Sc2InAlN4 (space group Pm) by DFT (PBEsol) -> energy of formation -1.20 eV/atom
cubic Ag1 Cu1 Sn1 Zr1 (space group F-43m, No. 216) by HSE06 hybrid DFT -> energy of formation -0.07 eV/atom
Y2InAl (space group Amm2) by MS1 -> energy of formation -0.54 eV/atom
trigonal S1 Te3 W2 (space group P-3m1, No. 164) by r2SCAN meta-GGA (remark: doubtful: it includes the strain energy of another functional's geometry) -> energy of formation -0.23 eV/atom
tetragonal Mo1 N1 Ta1 (space group P4/nmm, No. 129) by r2SCAN meta-GGA -> energy of formation -0.89 eV/atom
monoclinic In1 Sn2 (space group C2/m, No. 12) by r2SCAN+D3(BJ)-ATM -> energy of formation 0.13 eV/atom
Sr3CaF8 (space group I4/mmm) by DFT-LDA -> energy of formation -4.38 eV/atom
PbGe2Si3N8 (space group R-3m) by PET-OMat-S+D3(BJ) (machine-learned potential) -> energy of formation -0.33 eV/atom
tetragonal Al1 Pt2 Rh1 (space group P4/mmm, No. 123) by MACE-MPA-0 (machine-learned potential) -> energy of formation -0.64 eV/atom
tetragonal Ga1 Na1 Se2 (space group I-42d, No. 122) by r2SCAN meta-GGA -> energy of formation -1.02 eV/atom
tetragonal Ge3 Sn1 Te4 (space group I-42m, No. 121) by r2SCAN meta-GGA (remark: doubtful: it relaxed to a cell whose proportions differ from the given one's by over 8%) -> energy of formation 0.17 eV/atom
tetragonal Al6 Ni1 Pt4 Rh1 (space group I4/mmm, No. 139) by BEEF-vdW -> energy of formation -0.88 eV/atom
orthorhombic Ge1 Hf1 O8 Ti2 (space group Cmm2, No. 35) by MACE-MPA-0 (machine-learned potential) -> energy of formation -2.92 eV/atom
triclinic B2 Ba1 S6 Si1 (space group P1, No. 1) by optB86b-vdW (remark: doubtful: it includes the strain energy of another functional's geometry) -> energy of formation -1.06 eV/atom
tetragonal Ag2 Ga1 La1 Pt1 (space group I4mm, No. 107) by rVV10 -> energy of formation -0.56 eV/atom
CaPS2Br (space group C2/m) by rev-vdW-DF2 -> energy of formation -1.15 eV/atom
monoclinic Al1 As1 In3 P3 (space group Cm, No. 8) by DFT (PBEsol) -> energy of formation -0.28 eV/atom
trigonal Hg3 S1 Te2 (space group P3m1, No. 156) by PET-OMat-S (machine-learned potential) -> energy of formation -0.12 eV/atom
rhombohedral Pb1 Se4 Zn3 (space group R3m, No. 160) by SCAN (remark: doubtful: it includes the strain energy of another functional's geometry) -> energy of formation -0.63 eV/atom
Cu2SiO4 (space group I-42d) by MACE-MPA-0 (machine-learned potential) -> energy of formation -1.51 eV/atom
tetragonal Fe4 Pt5 (space group I4/mmm, No. 139) by DFT-LDA (remark: doubtful: it includes the strain energy of another functional's geometry) -> energy of formation -0.03 eV/atom
orthorhombic Au1 La2 Pt1 Zn4 (space group Amm2, No. 38) by optB88-vdW -> energy of formation -0.65 eV/atom
RbAgSnCl6 (space group P312) by PBEsol+SOC (remark: doubtful: it includes the strain energy of another functional's geometry) -> energy of formation -1.12 eV/atom
orthorhombic Hf2 Ir1 O8 Ta1 (space group Cmm2, No. 35) by r2SCAN meta-GGA -> energy of formation -2.96 eV/atom
monoclinic Cd3 S1 Te4 Zn2 (space group Cm, No. 8) by optB88-vdW -> energy of formation -0.51 eV/atom
chalcopyrite AgAlS₂ (space group I-42d, No. 122) by DFT (PBEsol) -> energy of formation -0.76 eV/atom
tetragonal Ag2 Ga1 Zn1 (space group I-4m2, No. 119) by optB88-vdW -> energy of formation 0.00 eV/atom
Nb3SnS7Se (space group P3m1) by r2SCAN+D3(BJ) -> energy of formation -0.97 eV/atom
MgZn3S3Te (space group P3m1) by r2SCAN meta-GGA -> energy of formation -0.91 eV/atom
orthorhombic Cl3 In1 Li2 (space group Immm, No. 71) by r2SCAN meta-GGA -> energy of formation -1.67 eV/atom
tetragonal Br1 Lu3 O4 (space group P4/mmm, No. 123) by DFT (PBEsol) -> energy of formation -3.20 eV/atom
tetragonal Ag3 Cl4 Cu1 (space group I-42m, No. 121) by AM05 (remark: doubtful: it includes the strain energy of another functional's geometry) -> energy of formation -0.33 eV/atom